Crystal, Symmetry, Case, Theory, Remark, Surface energy [J/m²]
Sr2CuSi, "R3m, No. 160", "(11-20) slab, d_slab = 8.3 Å", PET-OMAD-S (machine-learned potential), -, 0.67
NaCl-type gallium telluride, -, "(0 0 1) slab, d_slab = 14.5 Å", LDA, doubtful: it includes the strain energy of another functional's geometry, 0.50